## MgO, C incorporated on the O sublattice
hybrid DFT (HSE06) results
C off-site displacement, q = +6: 1.77 angstrom